Computed values

[scalar-relativistic r2SCAN] free pair of neutral lanthanum and lead atoms, lowest electronic state found, interaction energy divided by the bare nuclear Coulomb repulsion (remark: not checked against measurements): screening function (0.4 Å apart) = 0.0571, screening function (0.45 Å apart) = 0.0452, screening function (0.5 Å apart) = 0.0365, screening function (0.6 Å apart) = 0.0241, screening function (0.7 Å apart) = 0.0163, screening function (0.8 Å apart) = 0.0114